Simulation summary

Q: What does SG4 give for Ir₂SrP₂ [I4/mmm] (uniaxial [110] strain of -3%)?
A: The average volume per atom is 18 Å^3/atom.

Q: What does HSE give for ScAgZrSe4 [Imma]?
A: The calculated bandgap energy is 1.0 eV.